Relaxed structures from a DFT study of these cases:
- the reaction Al(CH3COO)2* + F* + CH3COOH(g) → Al(CH3COO)3* + HF(g) at the added Al atom (originally bonded to 5 F) on α-AlF3(01-12) with one added AlF3 unit
- the reaction Al(CH3COO)3* → Al(CH3COO)3(g) at the added Al atom (originally bonded to 5 F) on α-AlF3(01-12) with one added AlF3 unit
- the reaction Al* + 3 F* → AlF3(g) at the added Al atom (originally bonded to 5 F) on α-AlF3(01-12) with one added AlF3 unit
- the reaction Al* + 3 F* + 3 CH3COOH(g) → Al(CH3COO)3(g) + 3 HF(g) at the added Al atom (originally bonded to 5 F) on α-AlF3(01-12) with one added AlF3 unit
- the etch reaction AlF3(s) + 3 CH3COOH(g) → Al(CH3COO)3(g) + 3 HF(g) of bulk AlF3 (R-3c)
- the added Al atom (originally bonded to 5 F) carrying 2 CH3COO (the surface has 2 F fewer) on α-AlF3(01-12) with one added AlF3 unit
- the added Al atom (originally bonded to 5 F) carrying 3 CH3COO (the surface has 3 F fewer) on α-AlF3(01-12) with one added AlF3 unit

They can include metastable forms and reference structures, such as a clean host or a free molecule. Learned potentials proposed many of the starting structures, and made any amorphous part.

A slab (Al49C6F144H9O6), relaxed in r2SCAN+rVV10 with the first 56 atoms held:
214
Lattice="13.872 0 0 0.5614 13.8607 0 0 0 32.5" pbc="T T F"
F 6.68 0.451 6
F 13.616 0.451 6.001
F 3.353 3.916 6
F 10.285 3.914 6.001
F 6.958 7.379 6.001
F 13.898 7.383 6
F 3.633 10.847 6
F 10.57 10.849 6.001
F 1.965 0.369 7.363
F 8.901 0.369 7.363
F 3.991 1.794 7.396
F 10.927 1.794 7.397
F 5.574 3.834 7.363
F 12.509 3.834 7.362
F 0.663 5.26 7.395
F 7.6 5.259 7.396
F 2.246 7.3 7.363
F 9.181 7.299 7.362
F 4.272 8.725 7.396
F 11.207 8.725 7.395
F 5.854 10.765 7.363
F 12.791 10.765 7.363
F 0.944 12.19 7.396
F 7.88 12.19 7.396
Al 0.153 0.141 7.579
Al 7.089 0.141 7.579
Al 3.762 3.606 7.579
Al 10.697 3.606 7.58
Al 0.434 7.072 7.579
Al 7.37 7.071 7.579
Al 4.042 10.536 7.579
Al 10.978 10.537 7.579
Al 3.605 0.18 7.966
Al 10.541 0.18 7.967
Al 0.277 3.646 7.966
Al 7.214 3.645 7.967
Al 3.886 7.111 7.966
Al 10.822 7.111 7.965
Al 0.559 10.576 7.966
Al 7.494 10.576 7.966
F 6.93 1.913 8.076
F 13.866 1.913 8.076
F 2.002 3.298 8.083
F 8.938 3.297 8.086
F 3.603 5.378 8.076
F 10.539 5.378 8.075
F 5.611 6.763 8.085
F 12.546 6.763 8.082
F 7.211 8.843 8.075
F 14.147 8.843 8.077
F 2.283 10.227 8.084
F 9.219 10.228 8.083
F 3.883 12.308 8.076
F 10.819 12.308 8.077
F 5.891 13.693 8.084
F 12.827 13.693 8.084
F 11.083 3.337 9.414
F 7.757 6.806 9.419
F 4.423 10.263 9.414
F 11.354 10.272 9.423
F 1.092 13.725 9.411
F 8.032 13.73 9.42
F 4.124 3.355 9.457
F 0.785 6.828 9.473
F 3.287 0.599 9.613
F 10.219 0.609 9.613
F 6.907 4.074 9.613
F 13.844 4.083 9.609
F 3.581 7.518 9.619
F 10.537 7.542 9.62
F 7.174 11.005 9.611
F 14.105 10.987 9.614
F 0.664 2.011 10.843
F 5.458 0.589 10.873
F 12.384 0.598 10.867
F 7.622 2.012 10.865
F 2.139 4.056 10.935
F 9.077 4.07 10.858
F 4.296 5.47 10.933
F 11.221 5.489 10.881
F 5.748 7.532 10.865
F 0.938 8.941 10.945
F 7.884 8.952 10.876
F 2.401 10.991 10.855
F 9.339 11.002 10.867
F 4.548 12.402 10.862
F 11.483 12.417 10.882
F 12.683 7.538 10.976
Al 0.27 0.277 11.118
Al 7.207 0.281 11.132
Al 10.822 3.748 11.121
Al 7.491 7.207 11.134
Al 4.152 10.666 11.125
Al 11.088 10.677 11.136
Al 3.896 3.733 11.219
Al 0.565 7.2 11.247
Al 3.741 0.269 11.344
Al 10.672 0.286 11.342
Al 0.418 3.741 11.324
Al 7.363 3.744 11.344
Al 0.688 10.675 11.341
Al 7.625 10.68 11.342
Al 4.035 7.204 11.355
Al 10.962 7.219 11.362
F 3.494 2.016 11.622
F 10.429 2.049 11.613
F 5.629 3.389 11.61
F 12.531 3.411 11.59
F 7.113 5.508 11.615
F 14.034 5.483 11.639
F 2.296 6.867 11.625
F 9.208 6.89 11.602
F 3.774 8.974 11.599
F 10.696 8.985 11.621
F 5.873 10.357 11.609
F 12.801 10.368 11.617
F 7.383 12.444 11.614
F 14.308 12.444 11.597
F 2.541 13.811 11.606
F 9.485 13.82 11.618
F 13.82 0.762 12.849
F 6.906 0.759 12.871
F 10.531 4.221 12.86
F 7.204 7.686 12.873
F 3.83 11.13 12.862
F 10.758 11.147 12.876
F 0.747 3.4 13.042
F 7.813 3.464 13.047
F 3.64 4.138 12.964
F 0.33 7.589 13.008
F 11.051 0.003 13.07
F 4.477 6.996 13.062
F 11.289 6.959 13.094
F 1.092 10.435 13.05
F 8.025 10.413 13.062
F 4.694 13.796 13.052
F 4.288 2.072 14.29
F 5.802 4.145 14.303
F 1.232 12.548 14.342
F 2.113 0.644 14.394
F 11.212 2.14 14.373
F 0.92 5.535 14.41
F 7.92 5.63 14.385
F 2.448 7.627 14.381
F 5.998 11.069 14.369
F 12.913 11.083 14.363
F 8.155 12.561 14.392
Al 0.38 0.409 14.478
Al 7.3 0.438 14.518
F 9.055 0.645 14.48
Al 10.905 3.876 14.5
F 12.661 4.083 14.508
Al 7.592 7.361 14.523
F 9.334 7.604 14.51
F 4.568 9.103 14.473
F 11.463 9.101 14.494
Al 4.255 10.829 14.505
Al 11.178 10.835 14.519
Al 4.07 3.824 14.71
Al 0.589 3.829 14.812
Al 0.73 7.314 14.784
Al 0.81 10.82 14.847
Al 3.89 0.411 14.873
Al 10.829 0.401 14.895
Al 7.488 3.888 14.874
Al 4.164 7.323 14.889
Al 11.107 7.329 14.93
Al 7.747 10.818 14.887
F 2.316 3.485 15.019
F 3.825 5.569 15.048
F 5.689 0.09 15.115
F 12.63 0.074 15.068
F 0.222 2.041 15.137
F 7.177 2.083 15.126
F 9.3 3.53 15.088
F 10.77 5.51 15.131
F 5.982 7.019 15.11
F 12.859 6.997 15.062
F 7.44 9.02 15.115
F 0.471 9.075 15.08
F 2.622 10.512 15.096
F 9.549 10.525 15.108
F 4.131 12.465 15.131
F 11.063 12.476 15.161
O 4.591 3.432 16.416
F 0.513 11.314 16.423
F 3.561 0.792 16.473
F 10.637 0.869 16.492
F 7.293 4.325 16.477
F 3.926 7.712 16.509
F 7.433 11.249 16.467
O 0.369 4.156 16.58
O 1.114 6.943 16.552
F 10.87 7.655 16.554
H 12.03 2.695 17.01
H 2.209 9.353 17.256
H 11.576 4.393 17.356
C 4.127 3.618 17.56
C 12.192 3.545 17.678
C 13.614 3.987 17.654
O 3.041 4.279 17.712
C 1.462 7.434 17.656
H 0.513 9.333 17.684
C 1.48 8.892 17.92
H 5.918 3.255 18.592
O 1.782 6.671 18.628
H 4.735 1.953 18.65
C 4.857 3.038 18.714
H 11.885 3.27 18.682
O 0.317 4.231 18.763
Al 1.964 4.947 18.923
H 1.75 9.087 18.953
H 4.479 3.4 19.666
F 2.487 4.666 20.454

A slab (Al49C6F144H9O6), relaxed in r2SCAN+rVV10 with the first 56 atoms held:
214
Lattice="13.872 0 0 0.5614 13.8607 0 0 0 32.5" pbc="T T F"
F 6.68 0.451 6
F 13.616 0.451 6.001
F 3.353 3.916 6
F 10.285 3.914 6.001
F 6.958 7.379 6.001
F 13.898 7.383 6
F 3.633 10.847 6
F 10.57 10.849 6.001
F 1.965 0.369 7.363
F 8.901 0.369 7.363
F 3.991 1.794 7.396
F 10.927 1.794 7.397
F 5.574 3.834 7.363
F 12.509 3.834 7.362
F 0.663 5.26 7.395
F 7.6 5.259 7.396
F 2.246 7.3 7.363
F 9.181 7.299 7.362
F 4.272 8.725 7.396
F 11.207 8.725 7.395
F 5.854 10.765 7.363
F 12.791 10.765 7.363
F 0.944 12.19 7.396
F 7.88 12.19 7.396
Al 0.153 0.141 7.579
Al 7.089 0.141 7.579
Al 3.762 3.606 7.579
Al 10.697 3.606 7.58
Al 0.434 7.072 7.579
Al 7.37 7.071 7.579
Al 4.042 10.536 7.579
Al 10.978 10.537 7.579
Al 3.605 0.18 7.966
Al 10.541 0.18 7.967
Al 0.277 3.646 7.966
Al 7.214 3.645 7.967
Al 3.886 7.111 7.966
Al 10.822 7.111 7.965
Al 0.559 10.576 7.966
Al 7.494 10.576 7.966
F 6.93 1.913 8.076
F 13.866 1.913 8.076
F 2.002 3.298 8.083
F 8.938 3.297 8.086
F 3.603 5.378 8.076
F 10.539 5.378 8.075
F 5.611 6.763 8.085
F 12.546 6.763 8.082
F 7.211 8.843 8.075
F 14.147 8.843 8.077
F 2.283 10.227 8.084
F 9.219 10.228 8.083
F 3.883 12.308 8.076
F 10.819 12.308 8.077
F 5.891 13.693 8.084
F 12.827 13.693 8.084
F 11.07 3.341 9.418
F 0.814 6.803 9.413
F 7.746 6.807 9.427
F 4.423 10.25 9.414
F 11.354 10.271 9.425
F 8.045 13.729 9.416
F 4.121 3.358 9.459
F 1.065 13.757 9.471
F 3.281 0.623 9.596
F 10.255 0.604 9.623
F 6.915 4.069 9.618
F 13.846 4.074 9.606
F 3.573 7.521 9.62
F 10.496 7.541 9.611
F 7.183 10.997 9.616
F 14.113 11 9.615
F 5.473 0.594 10.834
F 4.564 12.393 10.817
F 0.664 2.01 10.928
F 7.633 2.013 10.882
F 9.068 4.076 10.883
F 4.274 5.477 10.925
F 11.202 5.491 10.877
F 5.734 7.525 10.887
F 12.662 7.537 10.857
F 0.946 8.948 10.861
F 7.878 8.945 10.896
F 2.411 10.985 10.872
F 9.345 10.993 10.885
F 11.499 12.413 10.891
F 12.403 0.607 10.97
F 2.137 4.061 10.953
Al 7.219 0.278 11.128
Al 10.81 3.745 11.131
Al 0.545 7.213 11.121
Al 7.483 7.202 11.144
Al 4.161 10.666 11.124
Al 11.101 10.677 11.14
Al 3.896 3.732 11.222
Al 0.284 0.273 11.251
Al 3.753 0.265 11.289
Al 0.404 3.748 11.318
Al 10.954 7.218 11.343
Al 0.697 10.673 11.348
Al 10.687 0.285 11.367
Al 7.361 3.74 11.361
Al 4.018 7.202 11.36
Al 7.63 10.677 11.351
F 3.509 2.009 11.621
F 10.415 2.051 11.621
F 5.63 3.387 11.605
F 12.516 3.431 11.578
F 7.104 5.505 11.624
F 14.019 5.521 11.584
F 2.257 6.897 11.618
F 9.203 6.892 11.618
F 3.775 8.972 11.611
F 10.706 8.979 11.617
F 12.813 10.342 11.615
F 5.877 10.354 11.613
F 7.384 12.441 11.613
F 14.318 12.416 11.638
F 2.584 13.781 11.598
F 9.491 13.809 11.609
F 14.085 7.699 12.849
F 6.912 0.744 12.869
F 10.529 4.225 12.876
F 7.175 7.66 12.889
F 3.856 11.134 12.867
F 10.786 11.142 12.881
F 0.052 0.661 13.011
F 0.687 3.493 13.026
F 3.708 4.164 12.963
F 4.787 13.748 12.966
F 11.038 0.003 13.091
F 7.769 3.483 13.085
F 4.407 6.966 13.083
F 11.344 6.954 13.071
F 1.093 10.372 13.066
F 8.011 10.404 13.078
F 4.338 2.069 14.221
F 2.198 0.662 14.259
F 0.89 5.626 14.321
F 11.211 2.165 14.402
F 2.375 7.567 14.426
F 9.325 7.594 14.426
F 11.479 9.086 14.435
F 5.998 11.031 14.435
F 12.941 11.039 14.421
F 1.248 12.493 14.42
F 8.158 12.537 14.413
Al 7.321 0.416 14.516
F 9.061 0.634 14.459
Al 10.898 3.891 14.523
F 5.785 4.117 14.459
F 7.891 5.617 14.486
Al 7.579 7.348 14.537
Al 0.633 7.364 14.483
F 4.535 9.07 14.454
Al 4.255 10.809 14.515
Al 11.199 10.828 14.527
F 12.639 4.165 14.562
Al 3.915 0.382 14.679
Al 4.054 3.794 14.73
Al 0.478 0.385 14.81
Al 0.552 3.869 14.793
Al 10.85 0.408 14.918
F 2.293 3.529 14.855
Al 7.493 3.855 14.949
Al 4.143 7.3 14.917
Al 11.083 7.34 14.906
Al 0.838 10.802 14.895
Al 7.77 10.795 14.912
F 5.679 0.07 15.065
F 12.603 0.081 15.103
F 7.178 2.047 15.145
F 0.178 2.151 15.081
F 9.295 3.539 15.115
F 3.821 5.534 15.118
F 10.742 5.545 15.121
F 5.954 7.025 15.121
F 12.889 7.026 15.097
F 0.513 8.994 15.114
F 7.453 8.996 15.144
F 2.645 10.487 15.123
F 9.569 10.49 15.101
F 4.135 12.485 15.098
F 11.068 12.46 15.166
F 3.628 0.883 16.315
O 1.046 0.24 16.53
F 10.562 0.855 16.505
F 4.201 3.293 16.45
O 0.449 4.502 16.511
F 3.834 7.701 16.512
F 10.818 7.728 16.506
F 0.532 11.125 16.51
F 7.486 11.214 16.5
F 7.284 4.22 16.566
O 1.835 3.026 17.338
C 1.248 4.127 17.434
Al 3.362 2.063 17.667
C 1.206 0.22 17.788
H 2.33 5.675 18.327
H 0.712 12.332 18.305
O 2.191 0.772 18.365
O 5.052 1.507 18.367
H 13.642 13.797 18.399
C 1.471 5.044 18.583
C 0.754 13.376 18.619
H 0.608 5.688 18.732
C 4.971 2.455 19.211
O 3.865 3.096 19.199
H 6.761 3.471 19.492
H 1.732 4.492 19.481
H 0.983 13.464 19.676
C 6.102 2.831 20.087
H 6.668 1.949 20.376
H 5.758 3.389 20.953

A slab (Al49C6F144H9O6), relaxed in r2SCAN+rVV10 with the first 56 atoms held:
214
Lattice="13.872 0 0 0.5614 13.8607 0 0 0 32.5" pbc="T T F"
F 6.68 0.451 6
F 13.616 0.451 6.001
F 3.353 3.916 6
F 10.285 3.914 6.001
F 6.958 7.379 6.001
F 13.898 7.383 6
F 3.633 10.847 6
F 10.57 10.849 6.001
F 1.965 0.369 7.363
F 8.901 0.369 7.363
F 3.991 1.794 7.396
F 10.927 1.794 7.397
F 5.574 3.834 7.363
F 12.509 3.834 7.362
F 0.663 5.26 7.395
F 7.6 5.259 7.396
F 2.246 7.3 7.363
F 9.181 7.299 7.362
F 4.272 8.725 7.396
F 11.207 8.725 7.395
F 5.854 10.765 7.363
F 12.791 10.765 7.363
F 0.944 12.19 7.396
F 7.88 12.19 7.396
Al 0.153 0.141 7.579
Al 7.089 0.141 7.579
Al 3.762 3.606 7.579
Al 10.697 3.606 7.58
Al 0.434 7.072 7.579
Al 7.37 7.071 7.579
Al 4.042 10.536 7.579
Al 10.978 10.537 7.579
Al 3.605 0.18 7.966
Al 10.541 0.18 7.967
Al 0.277 3.646 7.966
Al 7.214 3.645 7.967
Al 3.886 7.111 7.966
Al 10.822 7.111 7.965
Al 0.559 10.576 7.966
Al 7.494 10.576 7.966
F 6.93 1.913 8.076
F 13.866 1.913 8.076
F 2.002 3.298 8.083
F 8.938 3.297 8.086
F 3.603 5.378 8.076
F 10.539 5.378 8.075
F 5.611 6.763 8.085
F 12.546 6.763 8.082
F 7.211 8.843 8.075
F 14.147 8.843 8.077
F 2.283 10.227 8.084
F 9.219 10.228 8.083
F 3.883 12.308 8.076
F 10.819 12.308 8.077
F 5.891 13.693 8.084
F 12.827 13.693 8.084
F 11.082 3.337 9.415
F 7.757 6.805 9.418
F 4.423 10.265 9.416
F 11.356 10.272 9.422
F 1.091 13.726 9.413
F 8.033 13.73 9.421
F 4.123 3.355 9.457
F 0.786 6.826 9.468
F 3.286 0.599 9.613
F 10.219 0.611 9.613
F 6.909 4.074 9.614
F 13.845 4.077 9.611
F 3.581 7.518 9.618
F 10.532 7.543 9.618
F 7.176 11.005 9.612
F 14.107 10.987 9.615
F 5.458 0.589 10.87
F 12.385 0.6 10.868
F 0.664 2.009 10.853
F 7.622 2.012 10.867
F 2.136 4.053 10.941
F 9.077 4.071 10.864
F 4.294 5.469 10.931
F 11.219 5.489 10.879
F 5.748 7.531 10.862
F 0.938 8.941 10.944
F 7.885 8.952 10.875
F 2.403 10.993 10.861
F 9.341 11.002 10.869
F 4.55 12.403 10.863
F 11.485 12.419 10.878
F 12.68 7.536 10.965
Al 0.27 0.275 11.12
Al 7.207 0.281 11.133
Al 10.822 3.749 11.123
Al 7.489 7.207 11.132
Al 4.155 10.666 11.129
Al 11.091 10.678 11.134
Al 3.895 3.732 11.219
Al 0.564 7.198 11.235
Al 3.742 0.268 11.344
Al 10.672 0.287 11.341
Al 0.417 3.738 11.332
Al 7.362 3.744 11.345
Al 0.69 10.675 11.343
Al 7.627 10.68 11.343
Al 4.035 7.203 11.356
Al 10.96 7.219 11.357
F 3.495 2.016 11.621
F 10.428 2.05 11.615
F 5.628 3.389 11.61
F 12.53 3.41 11.592
F 7.112 5.508 11.615
F 14.032 5.482 11.634
F 2.293 6.866 11.619
F 9.206 6.89 11.599
F 3.773 8.974 11.599
F 10.698 8.986 11.619
F 5.876 10.356 11.611
F 12.803 10.368 11.618
F 7.384 12.444 11.615
F 14.307 12.445 11.599
F 2.541 13.81 11.607
F 9.485 13.821 11.618
F 6.9 0.756 12.872
F 13.816 0.753 12.856
F 10.542 4.224 12.867
F 7.205 7.687 12.871
F 3.841 11.133 12.865
F 10.77 11.154 12.872
F 7.815 3.46 13.047
F 3.636 4.136 12.962
F 0.316 7.585 12.991
F 11.053 0.007 13.069
F 0.731 3.398 13.056
F 4.48 6.993 13.057
F 11.281 6.951 13.088
F 1.092 10.448 13.055
F 8.025 10.416 13.064
F 4.699 13.8 13.052
F 4.289 2.076 14.294
F 5.803 4.145 14.294
F 2.111 0.64 14.375
F 11.203 2.143 14.382
F 0.906 5.526 14.402
F 7.918 5.628 14.378
F 2.443 7.62 14.35
F 6.005 11.072 14.394
F 12.923 11.086 14.402
F 1.225 12.545 14.392
F 8.154 12.561 14.405
Al 0.379 0.407 14.484
Al 7.294 0.437 14.52
F 9.048 0.649 14.465
Al 10.901 3.883 14.51
Al 7.583 7.357 14.522
F 9.329 7.599 14.518
F 4.576 9.101 14.451
F 11.468 9.099 14.46
Al 4.26 10.825 14.512
Al 11.186 10.834 14.514
F 12.658 4.072 14.566
Al 4.071 3.831 14.707
Al 0.592 3.828 14.835
Al 0.727 7.308 14.752
Al 3.886 0.413 14.873
Al 10.817 0.401 14.89
Al 7.485 3.889 14.872
Al 4.154 7.332 14.892
Al 11.102 7.334 14.918
Al 0.827 10.803 14.865
Al 7.755 10.813 14.893
F 2.32 3.489 15.027
F 3.825 5.574 15.036
F 12.852 6.997 15.048
F 5.684 0.092 15.122
F 12.624 0.089 15.077
F 7.174 2.083 15.128
F 9.296 3.535 15.094
F 10.767 5.517 15.145
F 5.978 7.016 15.111
F 7.439 9.017 15.113
F 0.47 9.063 15.056
F 2.63 10.5 15.093
F 9.559 10.514 15.1
F 4.129 12.467 15.13
F 11.057 12.476 15.15
F 0.238 2.036 15.156
O 4.597 3.455 16.415
F 3.538 0.805 16.465
F 10.609 0.852 16.491
F 7.287 4.331 16.474
O 1.145 6.953 16.502
F 3.916 7.738 16.501
F 10.895 7.705 16.542
F 0.552 11.24 16.464
F 7.471 11.228 16.483
O 0.399 4.172 16.616
H 12.358 2.372 16.951
H 12.97 8.369 17.513
C 4.188 3.753 17.557
H 0.508 9.415 17.592
C 13.807 3.766 17.715
O 3.146 4.484 17.696
C 0.928 7.333 17.676
C 12.518 3.03 17.803
H 11.715 3.775 17.822
C 13.942 8.5 17.997
H 5.997 3.442 18.564
H 4.828 2.139 18.715
H 12.455 2.461 18.726
C 4.94 3.226 18.723
O 1.432 6.688 18.66
O 0.543 4.036 18.798
Al 2.031 5.055 18.923
H 13.816 8.595 19.071
H 4.586 3.636 19.664
F 2.637 4.901 20.442

A slab (Al49C6F144H9O6), relaxed in r2SCAN+rVV10 with the first 56 atoms held:
214
Lattice="13.872 0 0 0.5614 13.8607 0 0 0 32.5" pbc="T T F"
F 6.68 0.451 6
F 13.616 0.451 6.001
F 3.353 3.916 6
F 10.285 3.914 6.001
F 6.958 7.379 6.001
F 13.898 7.383 6
F 3.633 10.847 6
F 10.57 10.849 6.001
F 1.965 0.369 7.363
F 8.901 0.369 7.363
F 3.991 1.794 7.396
F 10.927 1.794 7.397
F 5.574 3.834 7.363
F 12.509 3.834 7.362
F 0.663 5.26 7.395
F 7.6 5.259 7.396
F 2.246 7.3 7.363
F 9.181 7.299 7.362
F 4.272 8.725 7.396
F 11.207 8.725 7.395
F 5.854 10.765 7.363
F 12.791 10.765 7.363
F 0.944 12.19 7.396
F 7.88 12.19 7.396
Al 0.153 0.141 7.579
Al 7.089 0.141 7.579
Al 3.762 3.606 7.579
Al 10.697 3.606 7.58
Al 0.434 7.072 7.579
Al 7.37 7.071 7.579
Al 4.042 10.536 7.579
Al 10.978 10.537 7.579
Al 3.605 0.18 7.966
Al 10.541 0.18 7.967
Al 0.277 3.646 7.966
Al 7.214 3.645 7.967
Al 3.886 7.111 7.966
Al 10.822 7.111 7.965
Al 0.559 10.576 7.966
Al 7.494 10.576 7.966
F 6.93 1.913 8.076
F 13.866 1.913 8.076
F 2.002 3.298 8.083
F 8.938 3.297 8.086
F 3.603 5.378 8.076
F 10.539 5.378 8.075
F 5.611 6.763 8.085
F 12.546 6.763 8.082
F 7.211 8.843 8.075
F 14.147 8.843 8.077
F 2.283 10.227 8.084
F 9.219 10.228 8.083
F 3.883 12.308 8.076
F 10.819 12.308 8.077
F 5.891 13.693 8.084
F 12.827 13.693 8.084
F 11.078 3.342 9.418
F 0.811 6.8 9.415
F 7.752 6.805 9.421
F 4.421 10.26 9.417
F 11.353 10.27 9.421
F 8.035 13.731 9.417
F 4.12 3.358 9.462
F 1.068 13.757 9.467
F 3.291 0.608 9.609
F 10.247 0.612 9.617
F 6.913 4.076 9.614
F 13.857 4.057 9.617
F 3.566 7.524 9.615
F 10.5 7.541 9.611
F 7.176 11.001 9.614
F 14.112 10.993 9.614
F 4.569 12.397 10.849
F 5.466 0.595 10.856
F 7.626 2.014 10.872
F 9.076 4.081 10.873
F 4.275 5.476 10.93
F 11.21 5.492 10.876
F 5.735 7.527 10.859
F 12.665 7.538 10.87
F 0.939 8.936 10.872
F 7.88 8.95 10.882
F 2.406 10.983 10.875
F 9.34 10.998 10.876
F 11.49 12.416 10.878
F 12.4 0.603 10.963
F 0.672 2.008 10.955
F 2.139 4.058 10.961
Al 7.211 0.281 11.131
Al 10.819 3.748 11.131
Al 0.547 7.203 11.127
Al 7.482 7.207 11.133
Al 4.158 10.67 11.13
Al 11.094 10.679 11.135
Al 0.284 0.265 11.238
Al 3.898 3.73 11.227
Al 3.752 0.265 11.326
Al 0.413 3.744 11.347
Al 7.366 3.745 11.345
Al 4.02 7.207 11.344
Al 10.953 7.22 11.343
Al 0.691 10.664 11.346
Al 7.626 10.68 11.347
Al 10.677 0.287 11.352
F 3.508 2.011 11.632
F 10.416 2.055 11.613
F 5.635 3.391 11.604
F 12.526 3.425 11.593
F 7.106 5.509 11.617
F 14.02 5.514 11.59
F 2.262 6.891 11.612
F 9.2 6.895 11.613
F 3.77 8.976 11.603
F 10.699 8.982 11.613
F 12.805 10.344 11.61
F 5.874 10.351 11.615
F 7.379 12.443 11.613
F 14.315 12.409 11.629
F 2.58 13.776 11.608
F 9.481 13.816 11.602
F 6.898 0.749 12.876
F 10.556 4.228 12.878
F 14.093 7.636 12.872
F 7.165 7.684 12.868
F 3.847 11.144 12.872
F 10.779 11.147 12.873
F 0.052 0.652 12.99
F 3.687 4.139 12.969
F 4.757 13.789 13.03
F 10.999 0 13.072
F 7.81 3.469 13.053
F 0.705 3.551 13.077
F 4.433 6.994 13.056
F 11.336 6.958 13.068
F 1.075 10.326 13.058
F 8.01 10.415 13.071
F 4.314 2.075 14.341
F 5.81 4.15 14.332
F 1.236 12.45 14.326
F 2.183 0.65 14.354
F 11.205 2.16 14.38
F 7.907 5.636 14.403
F 2.374 7.591 14.374
F 9.319 7.615 14.417
F 4.553 9.092 14.432
F 11.465 9.089 14.429
F 12.927 11.032 14.42
F 5.994 11.058 14.421
F 8.136 12.557 14.413
Al 7.294 0.434 14.527
F 9.037 0.651 14.475
Al 10.914 3.891 14.529
Al 0.636 7.354 14.519
Al 7.577 7.363 14.512
Al 4.253 10.828 14.52
Al 11.184 10.829 14.52
F 12.656 4.142 14.646
F 0.902 5.614 14.583
Al 4.087 3.844 14.737
Al 0.434 0.323 14.76
Al 3.891 0.397 14.795
Al 10.82 0.406 14.889
F 2.328 3.541 14.945
Al 0.58 3.812 14.886
Al 7.502 3.882 14.875
Al 4.145 7.34 14.872
Al 11.072 7.347 14.903
Al 0.835 10.782 14.876
Al 7.759 10.807 14.906
F 12.558 0.036 15.024
F 3.814 5.593 15.042
F 5.669 0.095 15.131
F 0.176 2.085 15.056
F 7.162 2.082 15.127
F 9.299 3.545 15.097
F 10.741 5.55 15.109
F 5.96 7.029 15.11
F 12.87 7.04 15.096
F 0.511 8.984 15.134
F 7.438 9.009 15.125
F 2.642 10.478 15.108
F 9.555 10.494 15.092
F 4.132 12.483 15.143
F 11.037 12.461 15.155
O 0.887 0.036 16.477
F 3.612 0.798 16.501
F 10.59 0.857 16.488
O 4.426 3.489 16.468
F 7.293 4.305 16.48
F 3.834 7.728 16.473
F 10.797 7.731 16.503
F 0.537 11.124 16.485
F 7.476 11.218 16.493
O 0.418 4.159 16.679
O 1.796 2.58 17.362
C 1.024 3.532 17.615
C 0.621 0.045 17.717
C 4.413 3.755 17.707
H 4.31 5.873 17.733
H 12.386 0.278 17.751
H 5.921 5.201 17.878
H 13.518 12.489 17.889
Al 3.047 1.347 18.114
C 4.888 5.072 18.202
C 13.713 13.511 18.214
O 1.509 0.397 18.545
O 3.998 2.894 18.534
C 0.775 3.96 19.023
F 4.001 0.41 19.102
H 14.017 4.843 19.066
H 4.812 5.13 19.284
H 13.667 13.587 19.296
H 1.73 4.143 19.517
H 0.295 3.136 19.556
